NbBa2O4 (space group I4/mmm, #139) by DFT-PBEsol => bulk elastic modulus 126 GPa
YCaKF6 (space group P-6, #174) by DFT-r2SCAN => bulk elastic modulus 82 GPa
Ag2Zr3Hf (space group P4mm, #99) by PET-OMAD-S (machine-learned potential) => bulk elastic modulus 102 GPa
MoW2Ta (space group Pm, #6) by EAM (force field) => bulk elastic modulus 264 GPa
Ag3MgB (space group P6_3/mmc, #194) by PET-OMAD-S (machine-learned potential) => bulk elastic modulus 107 GPa
Ga2CuAsTe2 (space group I-4m2, #119) by DFT-PBEsol => bulk elastic modulus 59 GPa
CuAu-ordered GaCuSe2 by DFT-r2SCAN => bulk elastic modulus 71 GPa; vs observed: GaCuSe2 (chalcopyrite, I-42d): bulk modulus 71 GPa
ScAgGa (space group P-6m2) by DFT-HSE06 => bulk elastic modulus 90 GPa